Calculated properties

Within DFT (PBEsol), a periodic (001) heterostructure of rutile-structured TiO2 and HfO2 (1 and 3 cation planes in turn, stress-free, space group Cmmm, the ideal rutile cell's axes a ≤ b) (remark: the same calculation in PBEsol on the r2SCAN+rVV10 structure missed its lab check) is found to have an optical permittivity along a of 5.18, an optical permittivity along b of 5.18 and an optical permittivity along c of 5.86. Within PBEsol on r2SCAN+rVV10 geometries, a periodic (110) heterostructure of rutile-structured TiO2 and ZrO2 (alternating blocks of 2 and 1 cation planes, no applied stress, P-1, directions indexed on the ideal rutile cell, taking a ≤ b) (remark: this method missed its lab check; the rutile cell can't hold a distortion that may lower it) is found to have an optical permittivity along a of 5.92, an optical permittivity along b of 5.87 and an optical permittivity along c of 7.01. Within DFT-LDA, anatase TiO2 with 1 Mg for Ti and 1 W for Ti in 8 formula units (lowest arrangement found, stress-free, space group P-42m, the ideal anatase cell's axes a ≤ b) (remark: the same calculation in PBEsol on the r2SCAN+rVV10 structure missed its lab check) is found to have an optical permittivity along a of 6.24, an optical permittivity along b of 6.24 and an optical permittivity along c of 5.77. indium- and tantalum-doped TiO2 anatase (1 In and 1 Ta in place of titanium in 8 formula units) (energetically preferred among sampled configurations, mechanically free, P2 structure, axes a ≤ b of the anatase parent cell) was studied in DFT (PBEsol) (remark: the same calculation in PBEsol on the r2SCAN+rVV10 structure missed its lab check; its symmetry isn't settled), where its optical permittivity along a equals 6.23, its optical permittivity along b equals 6.23 and its optical permittivity along c equals 5.68. Within DFT-LDA, the perovskite polymorph of CaHfO3 (P-1 film in (110) orientation, strained 0% along both in-plane directions, a ≤ b in the pseudocubic basis) (remark: the same calculation in PBEsol on the r2SCAN+rVV10 structure missed its lab check) is found to have an optical permittivity along a of 4.42, an optical permittivity along b of 4.50 and an optical permittivity along c of 4.50. rutile-phase TiO2 (50% of the full epitaxial strain for a WO2 substrate applied to a (111) film, C2/c symmetry, ideal rutile axes ordered a ≤ b) was studied in DFT (PBEsol) (remark: the same calculation in PBEsol on the r2SCAN+rVV10 structure missed its lab check), where its optical permittivity along a equals 6.72, its optical permittivity along b equals 6.72 and its optical permittivity along c equals 8.46. Within PBEsol on r2SCAN+rVV10 geometries, MgO:Ba (rock salt, 1 Ba_Mg in 16 f.u.) (stress-free, space group Im-3m, pseudocubic axes a ≤ b ≤ c) (remark: this method missed its lab check) is found to have an optical permittivity along a of 3.39, an optical permittivity along b of 3.39 and an optical permittivity along c of 3.39. gallium- and tantalum-doped TiO2 anatase (1 Ga and 1 Ta in place of titanium in 8 formula units) (energetically most favorable arrangement found, stress-free (P-42m), referred to the ideal anatase cell with a ≤ b) was studied in PBEsol on r2SCAN+rVV10 geometries (remark: this method missed its lab check), where its optical permittivity along a equals 6.27, its optical permittivity along b equals 6.27 and its optical permittivity along c equals 5.77. Within PBEsol on r2SCAN+rVV10 geometries, lanthanum- and tantalum-doped TiO2 anatase (1 La and 1 Ta in place of titanium in 8 formula units) (energetically preferred among sampled configurations, mechanically free, P1 structure, axes a ≤ b of the anatase parent cell) (remark: this method missed its lab check) is found to have an optical permittivity along a of 6.06, an optical permittivity along b of 5.97 and an optical permittivity along c of 5.52. oxygen-deficient Al-doped rutile TiO2 (2 Ti-site Al and 1 O vacancy in 16 f.u.) (most energetically favorable configuration examined, (110) film with +2% biaxial misfit strain, symmetry Cm, ideal rutile parent-cell axes a ≤ b) was studied in DFT (PBEsol) (remark: the same calculation in PBEsol on the r2SCAN+rVV10 structure missed its lab check; the rutile cell can't hold a distortion that may lower it; for one orientation of the dopants), where its optical permittivity along a equals 6.10, its optical permittivity along b equals 6.10 and its optical permittivity along c equals 7.25. MgO:Be (rock salt, 6 Be_Mg in 16 f.u.) (SQS, no configurational averaging, zero stress, space group: P1, pseudocubic axes: a ≤ b ≤ c) was studied in DFT (PBEsol) (remark: the same calculation in PBEsol on the r2SCAN+rVV10 structure missed its lab check; the rock-salt cell is probably only metastable; the rock-salt cell is far from its ideal form), where its optical permittivity along a equals 3.09, its optical permittivity along b equals 3.11 and its optical permittivity along c equals 3.08. Within PBEsol on r2SCAN+rVV10 geometries, anatase TiO2 with 1 Sc for Ti and 1 Sb for Ti in 8 formula units (lowest arrangement found, stress-free, space group Cm, the ideal anatase cell's axes a ≤ b) (remark: this method missed its lab check) is found to have an optical permittivity along a of 6.05, an optical permittivity along b of 5.95 and an optical permittivity along c of 5.61. perovskite SrTiO3 with 1 Mg for Ti and 2 Ta for Ti in 8 formula units (lowest arrangement found, stress-free, space group P1, pseudocubic axes a ≤ b ≤ c) was studied in PBEsol on r2SCAN+rVV10 geometries (remark: this method missed its lab check; its symmetry isn't settled), where its optical permittivity along a equals 5.56, its optical permittivity along b equals 5.56 and its optical permittivity along c equals 5.43. perovskite-type SrTiO3 in which calcium replaces 3 of the strontium atoms in 8 formula units (one quasirandom cell at its zero-stress lattice parameters, Pm space group, pseudocubic axes ordered a ≤ b ≤ c) was studied in DFT-LDA (remark: the same calculation in PBEsol on the r2SCAN+rVV10 structure missed its lab check), where its optical permittivity along a equals 6.29, its optical permittivity along b equals 6.19 and its optical permittivity along c equals 6.31. Within DFT-LDA, perovskite-type SrTiO3 co-doped on the Ti sublattice with 1 Mg and 2 Ta per 4 formula units (most favorable arrangement found, cell and ions relaxed, space group P-1, referred to pseudo-cubic axes a ≤ b ≤ c) (remark: the same calculation in PBEsol on the r2SCAN+rVV10 structure missed its lab check) is found to have an optical permittivity along a of 4.99, an optical permittivity along b of 4.99 and an optical permittivity along c of 5.02. Within DFT (PBEsol), anatase TiO2:Y (2 Y replacing Ti, 1 O vacancy, 16-formula-unit cell) (energetically preferred among sampled configurations, mechanically free, P1 structure, axes a ≤ b of the anatase parent cell) (remark: the same calculation in PBEsol on the r2SCAN+rVV10 structure missed its lab check; the anatase cell is probably only metastable) is found to have an optical permittivity along a of 6.13, an optical permittivity along b of 5.83 and an optical permittivity along c of 5.60.